Within r²SCAN molecular dynamics, the recoil ejection of F from the surface of clean Al(110) + 13.3 F/nm² (outward normal impulse on an outermost fluorine atom bound to 1 surface aluminum atom, 0.90 nm² simulation cell at 0 K) (remark: not checked against measurements) is found to have an estimated asymptotic outward kinetic energy of F for an initial recoil energy of 9.392 eV of 0.61 eV and an estimated asymptotic outward kinetic energy of F for an initial recoil energy of 10.14 eV of 1.31 eV.